solute H2S in liquid H2O, singlet; ligand, in any protonation state: sulfide
functional: ωB97M-V/SMD//B3LYP-D4 with no outer waters
E_HOMO: -9.751 eV
lowest unoccupied MO energy (orbital may be spatially diffuse): 1.226 eV
Gibbs energy of solvation in a continuum solvent: -5.7 kJ mol⁻¹
electric dipole moment: 1.34 D

ZB Al0.67Sc0.33N containing 4.17% yttrium (cation basis), zero stress, one Al30Sc16Y2N48 special quasirandom structure (SQS)
functional: r2SCAN+rVV10
remark: not checked against measurements
relative energy (wurtzite phase = 0): 123.7 meV per formula unit

amorphous InGaZnO4 (cooled at 270 K/ps), Ga atom (bonded to 4 O; 3.38 Å from the defect) at interstitial H (charge -1; as H on metal; nearest metals Zn at 1.7 Å, In at 2.0 Å, Zn at 2.1 Å, Ga at 2.7 Å and Ga at 3.4 Å)
functional: HSE06 on r2SCAN geometries
remark: such values missed their lab check; a learned potential made the glass; usually not the lowest form at this charge
⁷¹Ga C_Q: 12.2 MHz

interstitial H in a non-crystalline In-Ga-Zn mixed oxide (In:Ga:Zn = 1:3:2 by moles of metal), mean over sites, E_F = E_CBM, vs. ½H2
functional: hybrid DFT (HSE06)
remark: a learned potential made the glass; not checked against measurements; some of its traps are shallow in r2SCAN, and may ionise in a larger cell
defect formation energy, q = -1: 0.49 eV

the gas-phase dissociative ionization e⁻ + SbH2(SMe) → SbH2⁺ + SMe + 2 e⁻
functional: PBE0-D3(BJ)//ωB97X-D3(BJ)
remark: not checked against measurements
0 K thermochemical threshold energy: 11.09 eV

interstitial H near the interface of SiO2 on Si0.5Ge0.5(001) strained to Si, 8.4 Å into the Si0.5Ge0.5 from interface 1, bonded to 1 Ge + 1 Si at charge +1, bonded to 1 Si at charge -1
functional: TASK
remark: one site in one model; one charge is only metastable; the same calculation in HSE06 missed its lab check
trap energy E_T − E_V for the 0/-1 transition, with respect to the Si0.5Ge0.5 valence band: -0.11 eV

SiGe (space group F-43m) doped with Bi to 1.5×10²¹ cm⁻³ (6.25% substitution of Si), chemically ordered alloy, periodic neutral impurities, r2SCAN lattice of the undoped host, spin-orbit coupling neglected
functional: TASK on r2SCAN geometries
remark: not checked against measurements; the sampled k-points may miss some valleys
Fermi energy measured from the bottom of the conduction band in the dopant-free host with as many added electrons and a uniform neutralizing background: 0.376 eV

gaseous TaF5(OMe2)⁻, doublet, anion of: (dimethyl ether)pentafluorotantalum
functional: ωB97X-D3(BJ)
highest fluorine atomic spin population (Hirshfeld): 0.06
Hirshfeld spin population on the dimethyl ether ligand: 0.04

clean C54-TiSi2(001), O atom (bonded to H and C, and to Ti of the surface) of intact adsorbed iPrOH, surface concentration Γ = 0.64 nm⁻²
functional: r2SCAN ΔSCF on r2SCAN+rVV10 geometries
remark: not checked against measurements; the thin slab distorts; the surface is metastable, as it has a lower form
core-level O 1s binding-energy shift (relative to O bonded to H and C in gaseous iPrOH, after adding the adsorbate-free surface's work function): -0.62 eV
initial-state part of the O 1s shift (relative to O bonded to H and C in gaseous iPrOH, after adding the adsorbate-free surface's work function): 2.18 eV
final-state (screening) part of the O 1s shift (relative to O bonded to H and C in gaseous iPrOH, after adding the adsorbate-free surface's work function): -2.80 eV

distorted 1T-NbTe2, r2SCAN-relaxed structure, b < c < a
functional: r2SCAN+SOC
remark: without dispersion, so weakly bound layers or chains may lie too far apart
resistivity-mean free path product ρλ in the constant-λ approximation (from the orientationally averaged conductivity): 46.7 ×10⁻¹⁶ Ω m²

wurtzite AlN with 33.3% In on the cation sublattice, (0001) layer biaxially strained by -1%, one Al32In16N48 quasirandom cell, no configurational averaging
functional: DFT (r2SCAN)
remark: the same calculation in r2SCAN+rVV10 missed its lab check
ε_xx^∞ (x ⊥ c): 4.95
ε_∞,∥: 5.21

bare TiN(100), etch step *NH2 + *NH → *N + NH3(g) (NH3 forming from NH2 and a neighbouring NH; once the site has reacted with 3 HCl), 1.16 nm² cell
functional: RPBE//r2SCAN+rVV10
remark: not checked against measurements; a higher saddle may lie on the way; its electronic state is in doubt; the initial surface may have a lower form; the saddle covers only a later part of the step; the saddle covers only part of the step
reverse barrier from the adsorbed products: 1.63 eV